Relaxed structures from a DFT study of an O vacancy near the interface of Al2SiO5 on GaN(0001)

They can include metastable forms and reference structures, such as a clean host or a free molecule. Learned potentials proposed many of the starting structures, and made any amorphous part.

A reaction's end (Al30Ga75H5N75O75Si15, charge +1), relaxed in HSE06:
275
Lattice="11.4785 0 0 -0.4415 11.47 0 0.5053 -0.5656 23.5528" pbc="T T T"
N 3.587 0.926 0.041
N 0.469 1.664 0.07
N 2.698 3.963 0.1
N 8.076 5.552 0.087
N 10.282 7.847 0.075
N 7.237 8.603 0.059
N 0.993 10.136 0.054
N 9.38 10.871 0.087
Ga 8.46 0.725 0.499
Ga 5.385 1.496 0.497
Ga 7.574 3.734 0.555
Ga 4.511 4.516 0.588
Ga 1.422 5.298 0.642
Ga 9.873 6.009 0.627
Ga 6.696 6.824 0.637
Ga 3.636 7.535 0.551
Ga 5.851 9.834 0.572
Ga 2.814 10.559 0.605
Ga 2.244 2.192 0.699
Ga 10.688 3.001 0.657
Ga 0.585 8.332 0.667
Ga 8.937 9.082 0.733
Ga -0.333 11.38 0.726
N 8.474 0.686 2.485
N 5.4 1.443 2.481
N 7.602 3.737 2.522
N 3.619 7.559 2.545
N 5.85 9.878 2.537
N 2.295 2.189 2.623
N 10.692 2.977 2.602
N 4.514 4.495 2.56
N 1.43 5.293 2.592
N 9.828 6.038 2.583
N 6.726 6.807 2.593
N 0.563 8.33 2.6
N 8.949 9.097 2.649
N 2.759 10.615 2.566
N -0.344 11.375 2.644
Ga 6.718 0.185 3.171
Ga 3.648 0.922 3.198
Ga 8.913 2.464 3.177
Ga 5.837 3.225 3.164
Ga 2.754 3.994 3.197
Ga 11.145 4.764 3.22
Ga 8.049 5.522 3.188
Ga 4.949 6.285 3.176
Ga 1.886 7.06 3.239
Ga 10.277 7.814 3.24
Ga 7.159 8.59 3.211
Ga 4.083 9.338 3.181
Ga 1.006 10.112 3.242
Ga 9.353 10.895 3.229
Ga 0.531 1.697 3.254
N 6.726 0.176 5.136
N 8.929 2.457 5.137
N 5.84 3.224 5.127
N 8.054 5.519 5.149
N 4.952 6.285 5.139
N 4.077 9.347 5.148
N 3.637 0.924 5.159
N 0.542 1.688 5.202
N 2.747 3.984 5.159
N 11.148 4.755 5.169
N 1.873 7.058 5.187
N 10.273 7.824 5.19
N 7.162 8.588 5.167
N 0.993 10.115 5.193
N 9.369 10.884 5.178
Ga 11.578 -0.097 5.83
Ga 8.488 0.683 5.792
Ga 5.397 1.448 5.773
Ga 2.316 2.201 5.805
Ga 10.693 2.971 5.785
Ga 7.604 3.731 5.763
Ga 4.516 4.503 5.764
Ga 1.437 5.267 5.793
Ga 9.823 6.032 5.781
Ga 6.714 6.794 5.765
Ga 3.648 7.564 5.792
Ga 0.561 8.336 5.832
Ga 8.93 9.093 5.799
Ga 5.834 9.861 5.788
Ga 2.76 10.613 5.818
N 8.503 0.678 7.746
N 5.387 1.451 7.726
N 10.704 2.97 7.74
N 7.61 3.726 7.724
N 4.509 4.501 7.723
N 1.441 5.27 7.747
N 9.836 6.033 7.734
N 6.712 6.787 7.724
N 3.649 7.558 7.743
N 5.831 9.859 7.749
N 11.572 -0.106 7.802
N 2.31 2.192 7.779
N 0.574 8.349 7.793
N 8.935 9.084 7.761
N 2.752 10.606 7.789
Ga 6.722 0.188 8.335
Ga 5.83 3.237 8.344
Ga 8.058 5.525 8.305
Ga 3.645 0.912 8.401
Ga 0.529 1.687 8.386
Ga 8.945 2.463 8.364
Ga 2.756 3.992 8.373
Ga 11.159 4.751 8.351
Ga 4.947 6.274 8.377
Ga 1.898 7.051 8.388
Ga 10.281 7.819 8.37
Ga 7.157 8.57 8.356
Ga 4.073 9.32 8.423
Ga 9.354 10.859 8.422
Ga 0.996 10.13 8.473
N 6.718 0.217 10.264
N 8.961 2.478 10.331
N 5.827 3.252 10.298
N 2.744 3.989 10.348
N 11.176 4.747 10.31
N 8.08 5.536 10.25
N 4.942 6.246 10.345
N 1.913 7.044 10.333
N 10.32 7.807 10.321
N 7.139 8.546 10.309
N 3.644 0.903 10.378
N 0.51 1.682 10.357
N 4.074 9.287 10.385
N 9.312 10.844 10.411
N 0.985 10.161 10.502
Ga 7.609 3.769 10.836
Ga 9.845 6.03 10.844
Ga 5.407 1.456 10.918
Ga 2.293 2.19 10.875
Ga 1.445 5.286 10.942
Ga 6.713 6.752 10.858
Ga 0.601 8.314 10.949
Ga 5.847 9.879 10.881
Ga 11.489 -0.07 11.045
Ga 8.445 0.705 10.951
Ga 10.71 2.995 10.968
Ga 4.504 4.489 10.988
Ga 8.91 9.008 10.999
Ga 3.657 7.51 11.108
Ga 2.823 10.584 11.117
H 8.951 8.624 12.487
O 6.01 10.325 12.6
O 2.243 2.09 12.743
O 7.594 3.808 12.693
O 9.798 5.659 12.703
O 6.742 6.295 12.697
O 8.335 1.082 12.825
O 5.449 1.817 12.784
O 1.032 8.169 12.777
O 11.082 0.389 12.899
O 11.119 3.166 12.88
O 4.174 4.177 12.876
O 1.215 5.463 12.857
O 3.628 7.055 12.912
O 3.305 10.451 12.894
Al 7.102 2.248 13.406
Al 0.622 1.78 13.511
Al 11.173 4.839 13.471
Al 8.203 5.391 13.467
Al 3.867 2.201 13.592
Al 2.136 6.73 13.744
Al 9.506 0.212 13.88
O 8.122 10.124 14.018
Al 6.421 7.207 14.132
Si 6.439 10.132 14.096
Si 0.564 8.832 14.19
Si 4.182 4.748 14.387
O 10.497 8.926 14.403
O 1.34 10.211 14.447
Si 2.876 10.8 14.39
O 8.114 7.113 14.54
O 5.883 8.7 14.631
O 3.455 0.897 14.66
H 5.46 5.499 14.753
Al 8.861 8.695 14.843
O 8.633 4.568 14.941
O 7.062 2.438 15.069
O 4.058 3.27 15.108
O 2.986 5.58 15.107
O 1.132 7.543 15.086
O 6.454 -0.244 15.159
O 0.782 1.719 15.184
O 11.155 5.25 15.24
O 9.699 0.781 15.459
O 3.553 10.287 15.85
Si 9.734 4.78 16.022
O 8.63 9.259 16.414
Al 0.087 6.76 16.453
Al 1.055 0.822 16.569
Si 6.644 2.457 16.573
Al 5.602 -0.346 16.66
O 5.277 1.544 16.831
Al 3.592 2.42 16.757
O 10.088 3.379 16.807
O 1.776 3.53 16.928
O 9.701 6.138 16.948
O 0.772 10.582 16.874
Al 9.471 1.384 17.011
Al 2.778 5.064 16.997
O 6.544 3.921 17.189
O 2.674 0.992 17.308
O 1.464 6.2 17.422
O 11.158 8.172 17.392
Al 2.654 10.652 17.401
O 7.751 1.637 17.518
Al 11.703 3.249 17.643
O 3.89 6.61 17.686
O 6.705 6.772 17.707
O 3.988 3.895 17.756
Si 8.14 9.721 17.828
O 6.53 10.157 17.752
O 11.296 1.404 17.853
Si 0.392 9.438 17.976
O 9.355 -0.259 18.227
Al 8.425 6.74 18.233
O 2.022 9.068 18.202
O 4.21 10.825 18.216
Si 5.324 6.902 18.519
Al 2.419 7.341 18.462
Al 5.545 4.088 18.606
O 8.426 8.453 18.802
O 11.307 4.115 19.087
Al 10.74 0.177 19.248
O 4.972 8.314 19.239
Al 5.44 10.067 19.217
O 11.235 10.223 19.196
O 8.831 5.305 19.252
Al 7.539 1.738 19.397
O 9.172 2.541 19.413
O 5.379 5.597 19.545
O 6.198 2.826 19.633
Si 9.775 4.085 19.631
O 7.093 0.087 19.982
O 2.074 6.954 20.056
O 10.688 0.915 20.9
O 5.348 10.016 21.075
O 1.739 -0.376 21.315
O 7.677 2.008 21.332
O 1.422 2.573 21.327
O 10.151 3.81 21.256
O 2.326 4.729 21.331
O 9.391 7.303 21.311
O 8.033 9.842 21.348
O 4.615 2.633 21.417
O 6.345 7.503 21.358
O 2.923 9.038 21.381
Al 9.447 2.152 21.544
Si 6.244 2.948 21.522
O 6.688 4.492 21.502
Al 5.661 5.884 21.529
O 0.297 6.03 21.489
Si 2.412 6.359 21.51
O 4.047 6.686 21.514
O 0.232 8.647 21.464
Si 6.752 10.789 21.482
Al 0.471 4.236 21.613
Al 4.602 8.442 21.567
Al 7.927 8.131 21.716
Al 0.834 0.993 21.766
Al 3.054 3.21 21.809
Si 1.516 9.591 21.834
Si 10.875 7.317 21.873
H 4.037 0.358 22.576
H 8.541 5.004 22.621
H 9.892 10.223 22.623
N 7.178 -0.342 23.253
N 9.469 1.935 23.435
N 6.32 2.693 23.419
N 2.316 6.524 23.384
N 11.69 4.172 23.535
N 5.474 5.719 23.544
N 4.629 8.742 23.515

A reaction's end (Al30Ga75H5N75O75Si15, charge +1), relaxed in HSE06:
275
Lattice="11.4785 0 0 -0.4415 11.47 0 0.5053 -0.5656 23.5528" pbc="T T T"
N 3.586 0.925 0.041
N 0.466 1.663 0.07
N 2.695 3.962 0.098
N 8.072 5.551 0.091
N 10.283 7.845 0.078
N 7.237 8.599 0.063
N 0.995 10.136 0.054
N 9.379 10.869 0.089
Ga 8.459 0.725 0.499
Ga 5.384 1.492 0.497
Ga 3.635 7.533 0.545
Ga 10.683 3.003 0.65
Ga 7.572 3.731 0.553
Ga 4.506 4.515 0.588
Ga 1.418 5.298 0.634
Ga 9.872 6.005 0.623
Ga 6.692 6.822 0.638
Ga 5.851 9.832 0.57
Ga 2.816 10.558 0.603
Ga 2.241 2.192 0.697
Ga 0.588 8.33 0.664
Ga 8.937 9.08 0.734
Ga -0.334 11.379 0.724
N 8.47 0.689 2.485
N 5.397 1.445 2.483
N 7.598 3.739 2.524
N 3.615 7.561 2.543
N 5.847 9.881 2.537
N 2.29 2.192 2.623
N 10.687 2.98 2.599
N 4.51 4.498 2.562
N 1.425 5.295 2.589
N 9.824 6.039 2.582
N 6.721 6.809 2.596
N 0.561 8.333 2.598
N 2.756 10.619 2.564
N -0.348 11.379 2.643
N 8.946 9.1 2.652
Ga 6.715 0.188 3.17
Ga 3.644 0.926 3.196
Ga 8.909 2.467 3.177
Ga 5.833 3.228 3.163
Ga 2.748 3.998 3.194
Ga 11.141 4.766 3.216
Ga 8.045 5.524 3.186
Ga 4.944 6.288 3.175
Ga 1.882 7.062 3.234
Ga 10.274 7.816 3.236
Ga 7.154 8.593 3.21
Ga 4.079 9.341 3.177
Ga 1.002 10.116 3.239
Ga 9.348 10.9 3.227
Ga 0.525 1.701 3.25
N 6.72 0.185 5.137
N 8.922 2.463 5.141
N 5.834 3.231 5.13
N 4.945 6.292 5.141
N 4.07 9.355 5.145
N 3.631 0.934 5.159
N 0.535 1.697 5.2
N 2.741 3.991 5.158
N 11.141 4.761 5.168
N 8.048 5.525 5.151
N 1.867 7.065 5.183
N 10.267 7.829 5.187
N 7.155 8.595 5.169
N 0.986 10.124 5.19
N 9.362 10.894 5.178
Ga 11.571 -0.087 5.828
Ga 8.48 0.69 5.797
Ga 5.391 1.455 5.775
Ga 2.308 2.209 5.802
Ga 10.686 2.978 5.787
Ga 7.598 3.737 5.765
Ga 4.508 4.508 5.763
Ga 1.43 5.274 5.789
Ga 9.817 6.038 5.778
Ga 6.708 6.8 5.763
Ga 3.64 7.573 5.787
Ga 0.555 8.345 5.824
Ga 8.926 9.102 5.79
Ga 5.825 9.872 5.783
Ga 2.753 10.622 5.814
N 5.381 1.462 7.73
N 10.695 2.979 7.745
N 7.603 3.737 7.731
N 4.498 4.509 7.726
N 1.431 5.28 7.744
N 9.828 6.041 7.732
N 6.704 6.798 7.731
N 3.639 7.572 7.739
N 5.817 9.876 7.746
N 11.561 -0.092 7.8
N 8.491 0.688 7.757
N 2.3 2.205 7.777
N 0.565 8.362 7.783
N 8.93 9.097 7.752
N 2.743 10.622 7.783
Ga 5.822 3.246 8.347
Ga 8.054 5.533 8.302
Ga 7.151 8.595 8.331
Ga 6.709 0.198 8.35
Ga 3.635 0.929 8.4
Ga 0.523 1.698 8.391
Ga 8.937 2.474 8.371
Ga 2.741 4.003 8.372
Ga 11.152 4.761 8.354
Ga 4.929 6.285 8.367
Ga 1.885 7.063 8.381
Ga 10.275 7.83 8.36
Ga 4.058 9.337 8.421
Ga 9.348 10.868 8.422
Ga 0.987 10.144 8.465
N 6.702 0.225 10.288
N 8.951 2.493 10.344
N 5.818 3.266 10.302
N 11.165 4.76 10.314
N 8.068 5.556 10.264
N 4.93 6.262 10.345
N 1.897 7.06 10.319
N 10.31 7.818 10.307
N 7.134 8.582 10.286
N 3.633 0.93 10.372
N 0.503 1.695 10.365
N 2.723 4.005 10.351
N 4.052 9.311 10.381
N 9.304 10.849 10.416
N 0.974 10.181 10.482
Ga 7.6 3.78 10.846
Ga 6.705 6.805 10.76
Ga 5.39 1.47 10.936
Ga 2.284 2.205 10.894
Ga 9.843 6.047 10.852
Ga 0.589 8.335 10.94
Ga 5.824 9.888 10.892
Ga 11.483 -0.06 11.048
Ga 8.439 0.712 10.955
Ga 10.707 3.008 10.979
Ga 4.471 4.491 10.976
Ga 1.431 5.312 10.951
Ga 8.907 9.013 10.995
Ga 3.629 7.539 11.105
Ga 2.801 10.614 11.112
H 8.921 8.539 12.464
H 5.965 5.533 12.622
O 5.948 10.187 12.634
O 7.556 3.839 12.718
O 9.799 5.662 12.708
O 6.615 6.249 12.709
O 0.99 8.217 12.746
O 8.323 1.062 12.825
O 5.447 1.838 12.798
O 2.254 2.155 12.766
O 11.075 0.387 12.898
O 11.119 3.172 12.885
O 4.307 4.285 12.904
O 1.215 5.479 12.859
O 3.598 7.116 12.895
O 3.259 10.604 12.891
Al 7.104 2.238 13.418
Al 0.619 1.785 13.522
Al 11.182 4.843 13.484
Al 8.253 5.367 13.546
Al 3.887 2.308 13.624
Al 2.19 6.673 13.797
Al 9.486 0.163 13.878
O 8.123 10.05 13.987
Si 6.435 10.001 14.114
Si 0.555 8.828 14.177
O 10.481 8.811 14.433
Si 2.835 10.884 14.402
Si 4.428 4.909 14.468
Al 6.207 6.917 14.477
O 8.027 6.966 14.505
O 1.315 10.227 14.452
O 3.441 0.993 14.714
O 5.951 8.575 14.703
Al 8.811 8.575 14.793
O 8.759 4.461 14.929
O 6.475 -0.328 15.143
O 7.141 2.388 15.083
O 4.197 3.344 15.114
O 3.027 5.563 15.108
O 1.176 7.552 15.066
O 0.764 1.691 15.191
O 11.205 5.26 15.25
O 9.692 0.729 15.453
O 3.543 10.332 15.829
Si 9.804 4.755 16.048
Al 0.124 6.777 16.425
O 8.58 9.128 16.379
Al 5.632 -0.382 16.645
Al 1.102 0.862 16.604
Si 6.708 2.431 16.581
Al 3.691 2.381 16.689
O 5.347 1.506 16.819
O 10.134 3.382 16.87
O 1.746 3.525 16.936
O 9.712 6.133 16.934
O 0.804 10.614 16.906
Al 9.507 1.305 17.015
Al 2.778 5.026 16.957
O 6.585 3.892 17.195
O 2.726 1.011 17.325
O 1.482 6.192 17.405
O 11.184 8.185 17.364
Al 2.677 10.661 17.405
O 7.807 1.62 17.543
Al 0.241 3.247 17.722
O 4.003 3.864 17.726
O 3.911 6.6 17.677
O 6.714 6.756 17.662
O 6.559 10.138 17.741
Si 8.156 9.665 17.791
O 11.309 1.388 17.887
Si 0.426 9.435 17.972
O 9.407 -0.325 18.177
Al 8.437 6.722 18.209
O 2.053 9.057 18.184
O 4.243 10.798 18.202
Al 2.439 7.323 18.444
Si 5.341 6.888 18.499
Al 5.549 4.067 18.59
O 8.443 8.424 18.798
O 11.326 4.101 19.178
O 8.841 5.302 19.246
O 5.013 8.298 19.23
Al 5.473 10.049 19.207
O 11.265 10.186 19.213
Al 10.757 0.128 19.256
Al 7.54 1.731 19.41
O 9.168 2.542 19.476
O 5.406 5.585 19.527
O 6.192 2.81 19.631
Si 9.77 4.088 19.669
O 7.126 0.065 19.971
O 2.08 6.953 20.042
O 10.684 0.893 20.899
O 5.359 10.009 21.067
O 1.745 -0.375 21.319
O 7.655 1.98 21.348
O 1.415 2.567 21.326
O 10.124 3.824 21.298
O 2.327 4.723 21.321
O 9.395 7.292 21.317
O 4.608 2.617 21.421
O 6.35 7.493 21.363
O 2.927 9.035 21.379
O 8.043 9.831 21.356
Al 9.435 2.146 21.533
Si 6.234 2.935 21.527
O 6.682 4.477 21.501
Al 5.662 5.875 21.52
O 0.312 6.036 21.489
Si 2.408 6.355 21.497
O 4.048 6.678 21.503
O 0.235 8.647 21.471
Si 6.763 10.781 21.481
Al 0.466 4.233 21.59
Al 4.607 8.436 21.564
Al 7.932 8.119 21.719
Al 0.829 0.988 21.766
Al 3.049 3.205 21.806
Si 1.521 9.59 21.833
Si 10.88 7.316 21.876
H 4.036 0.36 22.576
H 8.54 5 22.625
H 9.889 10.221 22.626
N 7.179 -0.348 23.253
N 9.465 1.932 23.431
N 6.314 2.691 23.426
N 2.318 6.523 23.379
N 11.69 4.172 23.527
N 5.472 5.716 23.542
N 4.63 8.741 23.513

A reaction's end (Al30Ga75H5N75O75Si15, charge +1), relaxed in r2SCAN:
275
Lattice="11.4785 0 0 -0.4415 11.47 0 0.5053 -0.5656 23.5528" pbc="T T T"
N 3.59 0.921 0.034
N 0.995 10.133 0.041
N 0.471 1.661 0.063
N 2.701 3.96 0.092
N 8.078 5.55 0.079
N 10.282 7.846 0.061
N 7.238 8.601 0.05
N 9.383 10.869 0.079
Ga 8.461 0.723 0.494
Ga 5.389 1.49 0.494
Ga 3.639 7.531 0.54
Ga 7.576 3.73 0.551
Ga 4.513 4.511 0.583
Ga 1.425 5.294 0.637
Ga 9.878 6.006 0.615
Ga 6.697 6.821 0.627
Ga 5.851 9.832 0.566
Ga 2.818 10.553 0.595
Ga 2.247 2.189 0.692
Ga 10.689 2.999 0.653
Ga 0.586 8.329 0.657
Ga 8.939 9.08 0.726
Ga -0.33 11.377 0.72
N 8.476 0.684 2.482
N 5.404 1.44 2.481
N 7.605 3.735 2.522
N 3.623 7.557 2.541
N 5.853 9.877 2.535
N 2.299 2.186 2.621
N 10.695 2.975 2.602
N 4.518 4.492 2.559
N 1.434 5.29 2.591
N 9.832 6.036 2.575
N 6.729 6.805 2.588
N 0.567 8.329 2.594
N 8.953 9.097 2.646
N 2.763 10.614 2.562
N -0.341 11.374 2.641
Ga 6.723 0.184 3.171
Ga 3.654 0.921 3.198
Ga 8.916 2.46 3.178
Ga 5.841 3.221 3.166
Ga 2.758 3.992 3.195
Ga 11.148 4.763 3.216
Ga 8.053 5.52 3.181
Ga 4.952 6.282 3.171
Ga 1.89 7.059 3.234
Ga 10.281 7.812 3.233
Ga 7.162 8.589 3.207
Ga 4.086 9.336 3.178
Ga 1.009 10.111 3.237
Ga 9.354 10.896 3.23
Ga 0.534 1.695 3.251
N 6.732 0.177 5.141
N 8.931 2.453 5.143
N 5.844 3.219 5.135
N 8.06 5.519 5.145
N 4.956 6.283 5.138
N 3.647 0.927 5.166
N 0.547 1.689 5.202
N 2.753 3.984 5.16
N 11.152 4.754 5.169
N 1.879 7.059 5.188
N 10.281 7.824 5.186
N 7.168 8.589 5.167
N 4.083 9.347 5.152
N 0.996 10.116 5.191
N 9.37 10.89 5.184
Ga 11.582 -0.095 5.831
Ga 8.486 0.685 5.812
Ga 5.408 1.443 5.791
Ga 2.321 2.202 5.805
Ga 10.695 2.971 5.787
Ga 7.61 3.732 5.766
Ga 4.521 4.501 5.767
Ga 1.441 5.266 5.79
Ga 9.827 6.033 5.779
Ga 6.72 6.792 5.759
Ga 3.654 7.562 5.791
Ga 0.567 8.338 5.83
Ga 8.939 9.095 5.794
Ga 5.841 9.865 5.788
Ga 2.763 10.615 5.815
N 10.703 2.971 7.744
N 7.615 3.732 7.727
N 4.517 4.499 7.731
N 1.448 5.271 7.748
N 9.842 6.036 7.732
N 6.717 6.788 7.717
N 11.578 -0.103 7.805
N 8.492 0.681 7.783
N 5.406 1.441 7.758
N 2.315 2.196 7.781
N 3.658 7.558 7.753
N 0.586 8.353 7.797
N 8.95 9.087 7.754
N 5.839 9.863 7.755
N 2.754 10.612 7.789
Ga 8.062 5.529 8.309
Ga 7.173 8.569 8.342
Ga 6.723 0.168 8.399
Ga 3.649 0.919 8.406
Ga 0.531 1.692 8.391
Ga 8.944 2.477 8.385
Ga 5.843 3.238 8.358
Ga 2.762 3.993 8.379
Ga 11.162 4.753 8.353
Ga 4.962 6.27 8.377
Ga 1.901 7.049 8.381
Ga 10.291 7.819 8.372
Ga 4.079 9.332 8.406
Ga 9.361 10.861 8.428
Ga 1.001 10.136 8.48
N 8.082 5.552 10.248
N 5.84 3.251 10.308
N 11.186 4.754 10.307
N 1.923 7.041 10.347
N 10.343 7.807 10.321
N 7.167 8.552 10.275
N 6.709 0.165 10.391
N 3.647 0.914 10.379
N 0.509 1.69 10.357
N 8.953 2.504 10.356
N 2.752 3.991 10.356
N 4.953 6.25 10.365
N 4.076 9.308 10.374
N 9.318 10.855 10.409
N 0.997 10.169 10.522
Ga 5.399 1.472 10.948
Ga 2.289 2.193 10.881
Ga 7.612 3.811 10.899
Ga 9.845 6.032 10.864
Ga 6.75 6.769 10.881
Ga 5.862 9.819 10.92
Ga 8.469 0.729 10.971
Ga 10.714 3.01 10.985
Ga 4.515 4.477 11.009
Ga 1.445 5.276 10.952
Ga 3.658 7.532 11
Ga 0.609 8.321 10.966
Ga 8.931 9.014 11.004
Ga 11.489 -0.059 11.058
Ga 2.831 10.61 11.13
H 8.977 8.624 12.47
O 2.239 2.06 12.748
O 7.482 3.936 12.73
O 9.763 5.608 12.673
O 5.879 9.359 12.739
O 8.284 1.099 12.827
O 5.436 1.841 12.802
O 6.659 6.538 12.75
O 1.141 8.193 12.781
O 11.04 0.428 12.882
O 11.15 3.193 12.877
O 4.122 4.212 12.889
O 1.242 5.514 12.868
O 3.462 10.553 12.882
O 3.781 7.254 13.003
Al 7.097 2.34 13.407
Al 0.605 1.786 13.517
Al 11.159 4.875 13.465
Al 5.502 7.664 13.479
Al 3.849 2.218 13.602
Al 8.153 5.68 13.62
Al 2.16 6.765 13.793
Al 9.464 0.204 13.875
O 8.066 10.109 13.947
Si 0.598 8.912 14.164
Si 6.454 9.863 14.243
O 10.554 9.229 14.29
Si 4.227 4.73 14.433
O 1.433 10.265 14.365
Si 2.957 10.841 14.384
O 8.567 7.136 14.488
O 3.491 0.927 14.706
H 5.493 5.4 14.765
Al 8.971 8.726 14.8
O 6.006 8.461 14.943
O 6.347 -0.355 15.037
O 8.558 4.566 14.953
O 7.07 2.356 15.079
O 4.024 3.258 15.128
O 2.999 5.616 15.08
O 1.081 7.591 15.081
O 0.785 1.715 15.185
O 11.13 5.242 15.234
O 9.677 0.785 15.445
O 3.56 10.263 15.847
Si 9.686 4.776 16.006
O 8.69 9.404 16.34
Al 11.511 6.742 16.452
Al 5.605 -0.38 16.636
Al 1.039 0.804 16.568
Si 6.637 2.441 16.574
O 5.279 1.506 16.819
Al 3.587 2.385 16.753
O 10.063 3.36 16.787
O 0.753 10.553 16.812
O 1.756 3.539 16.915
Al 9.47 1.416 16.992
Al 2.767 5.058 17.007
O 9.712 6.093 16.995
O 6.524 3.907 17.178
O 2.655 0.968 17.319
O 1.445 6.206 17.398
O 11.113 8.17 17.374
Al 2.649 10.634 17.397
O 7.747 1.63 17.517
Al 11.684 3.257 17.63
O 3.875 6.594 17.688
O 6.706 6.734 17.75
O 6.53 10.167 17.699
O 11.294 1.408 17.847
O 3.973 3.868 17.761
Si 8.158 9.75 17.772
Si 0.365 9.435 17.942
O 9.342 -0.233 18.233
Al 8.422 6.729 18.23
O 1.999 9.06 18.183
O 4.207 10.804 18.207
Al 2.4 7.337 18.446
Si 5.315 6.888 18.521
Al 5.534 4.077 18.603
O 8.437 8.468 18.728
O 11.292 4.121 19.081
Al 10.734 0.185 19.24
O 4.971 8.308 19.24
Al 5.454 10.064 19.197
O 11.239 10.235 19.171
O 8.803 5.305 19.284
Al 7.542 1.721 19.381
O 9.166 2.539 19.418
O 6.202 2.815 19.626
Si 9.761 4.089 19.639
O 5.344 5.576 19.559
O 7.09 0.068 19.951
O 2.069 6.949 20.045
O 10.684 0.907 20.901
O 5.35 10.013 21.069
O 1.744 -0.375 21.298
O 7.672 1.973 21.331
O 1.418 2.568 21.314
O 10.146 3.804 21.264
O 2.331 4.724 21.318
O 9.387 7.303 21.288
O 6.352 7.491 21.34
O 8.039 9.84 21.332
O 4.615 2.61 21.412
O 0.229 8.647 21.444
O 2.925 9.034 21.361
Al 9.443 2.143 21.538
Si 6.246 2.932 21.512
O 6.698 4.475 21.497
Al 5.664 5.869 21.504
O 0.285 6.021 21.473
Si 2.42 6.353 21.497
O 4.05 6.684 21.51
Al 4.606 8.438 21.542
Si 6.755 10.789 21.469
Al 0.468 4.23 21.597
Al 7.928 8.128 21.706
Al 0.833 0.988 21.757
Al 3.055 3.2 21.796
Si 1.518 9.589 21.815
Si 10.872 7.314 21.854
H 4.044 0.355 22.566
H 8.544 4.998 22.611
H 9.896 10.224 22.612
N 7.181 -0.348 23.247
N 9.471 1.933 23.432
N 6.321 2.686 23.418
N 2.316 6.52 23.377
N 11.695 4.167 23.526
N 5.476 5.712 23.533
N 4.632 8.737 23.502
